First-principles data

r²SCAN ΔSCF on r²SCAN+rVV10 geometries run on unfunctionalized (101̄0) face of ZnO in the wurtzite structure, surface Zn atom (bonded to 3 O, and to O of the adsorbate; level with the adsorbate-free surface's top heavy atom) beside intact adsorbed EtOH, areal coverage of 0.75 per square nanometer (remark: its calibration, in a metal, may not carry over) finished: Zn 2p3/2 core ionization energy (relative to the vacuum level of the surface with no adsorbate, calibrated using one experimental peak) = 1026.30 eV
transition-state theory on r²SCAN+rVV10 run on otherwise clean (110)-oriented AlSb surface, reaction Cl* + H* → HCl(g) (recombinative desorption) at two bonded surface atoms (Al-Cl and Sb-H), 1.61 nm² surface cell (remark: this method missed its lab check on barriers; the products lie above the transition state) finished: log10 of the rate constant in s⁻¹ at 400 °C = 2.7, log10 of the rate constant in s⁻¹ at 550 °C = 4.6, log10 of the rate constant in s⁻¹ at 700 °C = 6.0